DFT results

HSE gives a defect pair of a Ge substitutional and the Cu interstitial in diamond cubic Si (charge 0, spin 1/2, about C2v symmetry, nucleus: Cu with 9 Si at 2.42 to 2.76 Å and 1 Ge at 2.79 Å, part of the defect and with the most spin) (remark: transition-metal guests' couplings missed their lab check; probably depends on the cell's size) a smallest-magnitude principal value of the ⁶³Cu hyperfine tensor of 1416 MHz, a principal value of A(⁶³Cu) with the second-largest magnitude of 1417 MHz, a largest-magnitude principal value of the ⁶³Cu hyperfine tensor of 1418 MHz and a core-polarization contribution to the isotropic hyperfine coupling constant of ⁶³Cu of 9.50 MHz.